1. wurtzite ZnO (#186): B3LYP calculated E_gap 2.78 eV; vs measured: band gap 3.37 eV (wurtzite)
2. LiAgGa2S4 (Pc): DFT-r2SCAN calculated E_gap 2.61 eV
3. KZn(CO3)F (#188): DFT-HSE06 calculated E_gap 6.33 eV
4. CsCa(CO3)F (#189): DFT-HSE06 calculated E_gap 6.38 eV
5. BaCN2 (R-3c): DFT-HSE06 calculated E_gap 3.28 eV
6. ordered InSb0.75As0.25 (#121): DFT-HSE06 calculated E_gap 0.30 eV
7. Ga8Ge (#139): DFT-r2SCAN calculated E_gap 0.00 eV
8. ordered RbNa2SbTe0.125Se3.875 (#8): HSEsol calculated E_gap 2.42 eV
9. baghdadite (Ca3ZrSi2O9): DFT-HSE06 calculated E_gap 6.33 eV
10. GeMoO4 (#12): DFT-HSE06 calculated E_gap 1.33 eV
11. Li16Ta15PO48 (#8): r2SCANh calculated E_gap 3.59 eV
12. CaTeO3 (#29): r2SCAN+rVV10 calculated E_gap 3.84 eV
13. Ca(OH)2 (#14): DD-RSH-CAM calculated E_gap 8.69 eV
14. IrNb15N16 (#8), non-spin-polarized: DFT-r2SCAN calculated E_gap 0.00 eV
15. ordered Hf0.75Zr0.25C (#221): DFT-r2SCAN calculated E_gap 0.00 eV
16. (H3O)4AgHfF12 (P-1): DFT-HSE06 calculated E_gap 2.35 eV